BiIn2Sb [No. 122]
functional: r2SCAN+rVV10
net moment: 0.0 μB/atom

Be4Si4SbAs7 [No. 1]
functional: r2SCAN
volume: 20 Å³/atom

Be2SiS2Br4 [Ibam], (710) surface
functional: r2SCAN
surface energy: 0.0 J/m2

InMgSi2Te6 [No. 146]
functional: r2SCAN+rVV10
net moment: 0.0 μB/atom

Ti6Ta3Pb4C6Sb2 [C2/m]
functional: r2SCAN
density: 9.03 g/cm³
energy above competing phases: 34 meV/atom
cohesive energy: 6.08 eV/atom
states at Fermi level: 0.23 per eV per atom

ilmenite-type VMnO3 [No. 2]
functional: r2SCAN+U
volume: 11 Å³/atom

Ga2RhCo [No. 123]
functional: r2SCAN
energy of formation: -0.5 eV/atom

SnMgNa2Si4O12 [No. 5]
functional: HSE06
theoretical least direct gap: 5.67 eV
theoretical band gap with spin-orbit coupling: 5.65 eV